Computed values

[r2SCAN] TiCr2B4 (space group Immm): electrons per atom (filled shells, Ti 3d) = 2.9, band centre from the Fermi level (filled shells, Ti 3d) = -3.38 eV, electrons per atom (filled shells, Cr 3d) = 5.1, band centre from the Fermi level (filled shells, Cr 3d) = -2.58 eV, electrons per atom (filled shells, B 2p) = 2.6, band centre from the Fermi level (filled shells, B 2p) = -5.05 eV